First-principles data

We ran HSE06 on r2SCAN geometries on an O atom (bonded to 1 In and 2 Ga; 2.66 Å from the defect) at an O vacancy with one H 4.1 Å away (charge +1; as H on metal; the missing O was bonded to 3 Ga; the metals nearest to the vacant site are Ga at 2.2 Å, Ga at 2.6 Å, Ga at 2.9 Å, Ga at 3.1 Å and Ga at 3.1 Å) in amorphous In-Ga-O with In:Ga = 1:5 (remark: such values missed their lab check; a learned potential made the glass) and found that its ¹⁷O C_Q is -4.03 MHz. When an O atom (bonded to 4 In; 2.93 Å from the defect) at interstitial H (charge -1; as a hydroxyl; nearest metals In at 2.3 Å, In at 2.6 Å, In at 2.7 Å, In at 2.9 Å and In at 3.0 Å) in In2O3 (amorphous) is calculated with HSE06 on r2SCAN geometries (remark: such values missed their lab check; a learned potential made the glass; metals trap two of the electrons, and in HSE06 such forms are almost never as stable as charge +1; includes a lasting rearrangement of the glass), the ¹⁷O C_Q is 4.85 MHz. When an O atom (bonded to 4 Zn; 2.58 Å from the defect) at an O vacancy (charge +2; the missing O was bonded to 1 Ga and 3 Zn; nearest metals Zn at 2.2 Å, Zn at 2.4 Å, Zn at 2.8 Å, Ga at 2.9 Å and Ga at 3.1 Å) in amorphous Ga-Zn-O with Ga:Zn = 1:5 is calculated with DFT-r2SCAN (remark: such values missed their lab check; a learned potential made the glass; includes a lasting rearrangement of the glass), the ¹⁷O C_Q is -2.65 MHz and the quadrupole asymmetry parameter η is 0.44. We ran HSE06 on r2SCAN geometries on an O atom (bonded to 2 In and 1 Ga; 3.13 Å from the defect) at an O vacancy (charge 0; the missing O was bonded to 2 In, 1 Ga and 1 Zn; nearest metals Zn at 1.7 Å, Ga at 1.7 Å, In at 2.4 Å, In at 2.4 Å and Ga at 3.3 Å) in a-In–Ga–Zn–O with cation ratio In:Ga:Zn = 4:1:1 (remark: such values missed their lab check; a learned potential made the glass) and found that its ¹⁷O C_Q is 5.85 MHz. We ran DFT-r2SCAN on an O atom (bonded to 3 Zn at 1.85 to 1.89 Å) in amorphous Ga-Zn-O with Ga:Zn = 1:2 (quenched sample no. 7, free of defects) (remark: such values missed their lab check; a learned potential made the glass) and found that its ¹⁷O C_Q is 3.88 MHz and its quadrupole asymmetry parameter η is 0.29. When an O atom (bonded to 1 In and 2 Ga; 3.44 Å from the defect) at interstitial H (charge -1; as a hydroxyl; nearest metals Ga at 2.4 Å, Ga at 2.5 Å, Ga at 2.5 Å, In at 2.9 Å and Ga at 3.2 Å) in amorphous In-Ga-O with In:Ga = 1:2 is calculated with HSE06 on r2SCAN geometries (remark: such values missed their lab check; a learned potential made the glass; metals trap two of the electrons, and in HSE06 such forms are almost never as stable as charge +1), the ¹⁷O C_Q is 6.30 MHz. When an O atom (bonded to 2 In and 1 Zn at 1.98 to 2.06 Å) in a-In–Ga–Zn–O with cation ratio In:Ga:Zn = 5:1:6 (quenched sample no. 5, free of defects) is calculated with DFT-r2SCAN (remark: such values missed their lab check; a learned potential made the glass), the ¹⁷O C_Q is 4.33 MHz and the quadrupole asymmetry parameter η is 0.84. We ran LAK on r2SCAN geometries on an O atom (bonded to 2 Ga and 1 Zn; 2.74 Å from the defect) at an O vacancy (charge +2; the missing O was bonded to 1 In, 1 Ga and 1 Zn; nearest metals Ga at 2.2 Å, In at 2.5 Å, Zn at 2.6 Å, In at 3.1 Å and Ga at 3.5 Å) in amorphous In-Ga-Zn oxide (In:Ga:Zn = 3:2:1) (remark: such values missed their lab check; a learned potential made the glass; the sign means little, as η is near 1) and found that its ¹⁷O C_Q is -5.25 MHz. We ran LAK on r2SCAN geometries on an O atom (bonded to 1 Ga and 2 Zn; 2.99 Å from the defect) at interstitial H (charge +1; as a hydroxyl; nearest metals Ga at 2.3 Å, Zn at 2.4 Å, Ga at 2.5 Å, Ga at 2.5 Å and Zn at 2.6 Å) in amorphous Ga-Zn-O with Ga:Zn = 2:1 (remark: such values missed their lab check; a learned potential made the glass) and found that its ¹⁷O C_Q is 2.61 MHz. We ran LAK on r2SCAN geometries on an O atom (bonded to 4 Zn; 2.90 Å from the defect) at an O vacancy holding two H (charge +2; as one H on metal and a hydroxyl; the missing O was bonded to 4 Zn; nearest metals Zn at 1.9 Å, Zn at 2.0 Å, Zn at 2.2 Å, Zn at 2.4 Å and Zn at 2.7 Å) in amorphous In-Zn oxide (In:Zn = 1:5) (remark: such values missed their lab check; a learned potential made the glass) and found that its ¹⁷O C_Q is 0.71 MHz. When an O atom (bonded to 2 In, 1 Ga and 1 Zn; to 1 In, 1 Ga and 1 Zn without the defect; 3.30 Å from the defect) at an O vacancy (charge +2; the missing O was bonded to 1 In and 2 Ga; nearest metals Ga at 1.8 Å, In at 2.4 Å, Ga at 2.7 Å, Ga at 3.2 Å and In at 3.6 Å) in a-In–Ga–Zn–O with cation ratio In:Ga:Zn = 1:1:2 is calculated with LAK on r2SCAN geometries (remark: such values missed their lab check; a learned potential made the glass), the ¹⁷O C_Q is -3.16 MHz. We ran HSE06 on r2SCAN geometries on an O atom (bonded to 1 In and 2 Ga; 3.02 Å from the defect) at an O vacancy (charge 0; the missing O was bonded to 3 In and 1 Zn; nearest metals In at 1.8 Å, In at 2.1 Å, Zn at 2.4 Å, In at 2.4 Å and Ga at 2.9 Å) in a-In–Ga–Zn–O with cation ratio In:Ga:Zn = 3:1:1 (remark: such values missed their lab check; a learned potential made the glass) and found that its ¹⁷O C_Q is 4.98 MHz. When an O atom (bonded to 3 In; 1.73 Å from the defect) at interstitial H (charge +1; as a hydroxyl; nearest metals In at 2.6 Å, In at 2.7 Å, In at 3.0 Å, In at 3.1 Å and In at 3.1 Å) in amorphous In-Zn-O with In:Zn = 2:1 is calculated with HSE06 on r2SCAN geometries (remark: such values missed their lab check; a learned potential made the glass; includes a lasting rearrangement of the glass), the ¹⁷O C_Q is -2.50 MHz. When an O atom (bonded to 2 In, 1 Ga and 1 Zn; 2.67 Å from the defect) at an O vacancy holding one H (charge -1; as H on metal; the missing O was bonded to 2 In, 1 Ga and 1 Zn; nearest metals Ga at 2.1 Å, In at 2.2 Å, Zn at 2.2 Å, In at 2.4 Å and Zn at 3.2 Å) in a-In–Ga–Zn–O with cation ratio In:Ga:Zn = 1:3:2 is calculated with LAK on r2SCAN geometries (remark: such values missed their lab check; a learned potential made the glass; it may ionize in a larger cell; metals trap two of the electrons, and in HSE06 such forms are almost never as stable as charge +1), the ¹⁷O C_Q is 2.51 MHz. When an O atom (bonded to 3 Ga at 1.85 to 2.02 Å) in amorphous Ga-Zn-O with Ga:Zn = 5:1 (quenched sample no. 3, free of defects) is calculated with DFT-r2SCAN (remark: such values missed their lab check; a learned potential made the glass), the ¹⁷O C_Q is 4.89 MHz and the quadrupole asymmetry parameter η is 0.51. When an O atom (bonded to 3 Ga; 2.74 Å from the defect) at an O vacancy (charge +2; the missing O was bonded to 3 Ga; nearest metals Ga at 2.1 Å, Ga at 2.2 Å, Ga at 3.0 Å, Ga at 3.1 Å and Ga at 3.3 Å) in Ga2O3 (amorphous) is calculated with HSE06 on r2SCAN geometries (remark: such values missed their lab check; a learned potential made the glass), the ¹⁷O C_Q is 4.46 MHz. When an O atom (bonded to 1 In and 2 Ga; to 3 In and 1 Ga without the defect; 2.45 Å from the defect) at an O vacancy with one H 2.6 Å away (charge -1; as H on metal; the missing O was bonded to 3 In and 1 Ga; the metals nearest to the vacant site are In at 1.7 Å, Ga at 2.2 Å, In at 2.2 Å, Ga at 2.5 Å and Ga at 3.5 Å) in amorphous In-Ga-O with In:Ga = 2:1 is calculated with LAK on r2SCAN geometries (remark: such values missed their lab check; a learned potential made the glass; metals trap two of the electrons, and in HSE06 such forms are almost never as stable as charge +1), the ¹⁷O C_Q is -5.58 MHz. We ran HSE06 on r2SCAN geometries on an O atom (bonded to 1 In and 3 Zn at 1.95 to 2.13 Å) in amorphous In-Zn-O with In:Zn = 1:1 (quenched sample no. 7, free of defects) (remark: such values missed their lab check; a learned potential made the glass) and found that its ¹⁷O C_Q is 2.36 MHz. We ran DFT-r2SCAN on an O atom (bonded to 2 In and 1 Ga; 3.44 Å from the defect) at interstitial H (charge -1; as H on metal; nearest metals In at 1.9 Å, In at 1.9 Å, In at 2.8 Å, Ga at 3.0 Å and Ga at 3.1 Å) in a-In–Ga–Zn–O with cation ratio In:Ga:Zn = 2:3:1 (remark: such values missed their lab check; a learned potential made the glass; usually not the lowest form at this charge; includes a lasting rearrangement of the glass) and found that its ¹⁷O C_Q is 5.06 MHz and its quadrupole asymmetry parameter η is 0.51. We ran LAK on r2SCAN geometries on an O atom (bonded to 2 In and 1 Ga; 3.42 Å from the defect) at an O vacancy (charge +2; the missing O was bonded to 2 Ga and 1 Zn; nearest metals Ga at 2.0 Å, Zn at 2.5 Å, Zn at 3.1 Å, Ga at 3.2 Å and Zn at 3.4 Å) in a-In–Ga–Zn–O with cation ratio In:Ga:Zn = 1:3:6 (remark: such values missed their lab check; a learned potential made the glass; includes a lasting rearrangement of the glass) and found that its ¹⁷O C_Q is 2.89 MHz. When an O atom (bonded to 2 In and 2 Zn; 3.03 Å from the defect) at an O vacancy holding two H (charge 0; as two H on metals; the missing O was bonded to 1 In and 3 Zn; nearest metals Zn at 1.8 Å, In at 1.8 Å, Zn at 2.2 Å, Zn at 2.7 Å and In at 3.2 Å) in amorphous In-Zn-O with In:Zn = 1:2 is calculated with LAK on r2SCAN geometries (remark: such values missed their lab check; a learned potential made the glass), the ¹⁷O C_Q is 2.11 MHz. When an O atom (bonded to 1 In, 1 Ga and 1 Zn; 3.84 Å from the defect) at an O vacancy with one H 2.1 Å away (charge -1; as H on metal; the missing O was bonded to 1 Ga and 2 Zn; the metals nearest to the vacant site are Ga at 1.5 Å, Zn at 1.6 Å, Zn at 1.9 Å, Ga at 3.3 Å and Zn at 3.4 Å) in a-In–Ga–Zn–O with cation ratio In:Ga:Zn = 1:1:4 is calculated with LAK on r2SCAN geometries (remark: such values missed their lab check; a learned potential made the glass; it may ionize in a larger cell; metals trap two of the electrons, and in HSE06 such forms are almost never as stable as charge +1), the ¹⁷O C_Q is 4.83 MHz. We ran HSE06 on r2SCAN geometries on an O atom (bonded to 2 Ga and 1 Zn; 2.62 Å from the defect) at an O vacancy holding two H (charge +2; as one H on metal and a hydroxyl; the missing O was bonded to 3 Ga; nearest metals Ga at 1.5 Å, Zn at 2.9 Å, Ga at 3.0 Å, Ga at 3.0 Å and Ga at 3.0 Å) in a-In–Ga–Zn–O with cation ratio In:Ga:Zn = 1:4:1 (remark: such values missed their lab check; a learned potential made the glass; includes a lasting rearrangement of the glass) and found that its ¹⁷O C_Q is 5.22 MHz. When an O atom (bonded to 1 In and 3 Zn; 3.05 Å from the defect) at an O vacancy (charge 0; the missing O was bonded to 3 In and 1 Zn; nearest metals In at 2.2 Å, In at 2.3 Å, Zn at 2.4 Å, Zn at 3.2 Å and Zn at 3.2 Å) in a-In–Ga–Zn–O with cation ratio In:Ga:Zn = 2:1:3 is calculated with LAK on r2SCAN geometries (remark: such values missed their lab check; a learned potential made the glass; it may ionize in a larger cell; includes a lasting rearrangement of the glass; the sign means little, as η is near 1), the ¹⁷O C_Q is -1.24 MHz. When an O atom (bonded to 1 Ga and 2 Zn; 2.80 Å from the defect) at an O vacancy holding one H (charge +1; as H on metal; the missing O was bonded to 1 Ga and 3 Zn; nearest metals Ga at 1.9 Å, Zn at 2.1 Å, Zn at 2.7 Å, Ga at 2.8 Å and Zn at 3.1 Å) in amorphous Ga-Zn-O with Ga:Zn = 1:1 is calculated with LAK on r2SCAN geometries (remark: such values missed their lab check; a learned potential made the glass), the ¹⁷O C_Q is 5.17 MHz. We ran HSE06 on r2SCAN geometries on an O atom (bonded to 2 Ga and 1 Zn; 2.48 Å from the defect) at an O vacancy holding two H (charge 0; as two H on metals; the missing O was bonded to 2 In, 1 Ga and 1 Zn; nearest metals Zn at 2.1 Å, In at 2.2 Å, Ga at 2.3 Å, In at 2.4 Å and In at 3.3 Å) in a-In–Ga–Zn–O with cation ratio In:Ga:Zn = 1:2:1 (remark: such values missed their lab check; a learned potential made the glass) and found that its ¹⁷O C_Q is 4.35 MHz. When an O atom (bonded to 1 In, 1 Ga and 2 Zn; 3.99 Å from the defect) at an O vacancy with one H 2.2 Å away (charge -1; as H on metal; the missing O was bonded to 1 In, 1 Ga and 2 Zn; the metals nearest to the vacant site are Ga at 1.7 Å, Zn at 1.8 Å, Zn at 2.3 Å, In at 2.4 Å and Zn at 2.9 Å) in InGaZnO4 quenched into the amorphous state at 3 K ps⁻¹ is calculated with HSE06 on r2SCAN geometries (remark: such values missed their lab check; a learned potential made the glass; metals trap two of the electrons, and in HSE06 such forms are almost never as stable as charge +1), the ¹⁷O C_Q is 1.93 MHz. We ran LAK on r2SCAN geometries on an O atom (bonded to 3 In; 3.42 Å from the defect) at interstitial H (charge -1; as a hydroxyl; nearest metals Ga at 2.7 Å, Ga at 2.7 Å, In at 2.8 Å, In at 2.8 Å and Ga at 3.2 Å) in amorphous In-Ga-O with In:Ga = 3:1 (remark: such values missed their lab check; a learned potential made the glass; metals trap two of the electrons, and in HSE06 such forms are almost never as stable as charge +1; includes a lasting rearrangement of the glass) and found that its ¹⁷O C_Q is 3.98 MHz. When an O atom (bonded to 2 In and 1 Zn; 2.66 Å from the defect) at interstitial H (charge -1; as H on metal; nearest metals Ga at 1.6 Å, Ga at 1.9 Å, Zn at 3.1 Å, In at 3.1 Å and Ga at 3.4 Å) in a-In–Ga–Zn–O with cation ratio In:Ga:Zn = 2:1:2 is calculated with HSE06 on r2SCAN geometries (remark: such values missed their lab check; a learned potential made the glass; usually not the lowest form at this charge; includes a lasting rearrangement of the glass), the ¹⁷O C_Q is 2.55 MHz. We ran LAK on r2SCAN geometries on an O atom (bonded to 2 In and 2 Zn; 3.38 Å from the defect) at interstitial H (charge -1; as a hydroxyl; nearest metals Zn at 2.5 Å, Zn at 2.7 Å, In at 2.8 Å, In at 2.8 Å and In at 2.9 Å) in amorphous In-Zn oxide (In:Zn = 5:1) (remark: such values missed their lab check; a learned potential made the glass; it may ionize in a larger cell; metals trap two of the electrons, and in HSE06 such forms are almost never as stable as charge +1) and found that its ¹⁷O C_Q is -2.85 MHz. We ran HSE06 on r2SCAN geometries on an O atom (of a hydroxyl; neighbours Ga at 2.10 Å (which has 5 O), In at 2.19 Å (6 O), In at 2.28 Å (6 O); H at 0.975 Å; 0.98 Å from the defect) at interstitial H (charge +1; as a hydroxyl; nearest metals In at 2.5 Å, Ga at 2.7 Å, In at 2.7 Å, In at 2.8 Å and Ga at 2.9 Å) in amorphous In-Ga oxide (In:Ga = 1:1) (remark: such values missed their lab check; a learned potential made the glass) and found that its ¹⁷O C_Q is -5.32 MHz and its quadrupole asymmetry parameter η is 0.60. We ran HSE06 on r2SCAN geometries on an O atom (bonded to 2 In and 1 Ga at 1.82 to 2.16 Å) in a-In–Ga–Zn–O with cation ratio In:Ga:Zn = 10:1:1 (quenched sample no. 5, free of defects) (remark: such values missed their lab check; a learned potential made the glass) and found that its ¹⁷O C_Q is 5.39 MHz.